First-principles data

initially bare Cu(110), then modified (added Br: 2.8 per nm²), recoil ejection of Br from the surface, kick along the outward normal to the Br atom, which has 2 Br-Cu bonds to the surface and is outermost, 0.72 nm² cell at 0 K, one trajectory after a recoil of 3.941 eV by r²SCAN molecular dynamics → mag. moment on the Br (atomic spheres, 17.18 fs) 0.00 μ_B, mag. moment on the Br (atomic spheres, 37.69 fs) 0.00 μ_B, mag. moment on the Br (atomic spheres, 62.6 fs) 0.00 μ_B, mag. moment on the Br (atomic spheres, 87.82 fs) 0.00 μ_B, mag. moment on the Br (atomic spheres, 123.06 fs) 0.35 μ_B, mag. moment on the Br (atomic spheres, 158.93 fs) 0.41 μ_B